Calculations on Ca2Ir3O8 (No. 12) with DFT-r2SCAN yield a computed band gap with spin-orbit coupling of 0.39 eV.